1. PbSiCSn [R3m]: r2SCAN+rVV10 electronic density of states near the Fermi level (within about 0.2 eV) 0.340 states/eV per atom, mean Fermi velocity ⟨v_F⟩ 8.608 10⁵ m/s
2. silicon carbide [Cm]: GFN1-xTB (tight binding) electronic density of states near the Fermi level (within about 0.2 eV) 0.202 states/eV per atom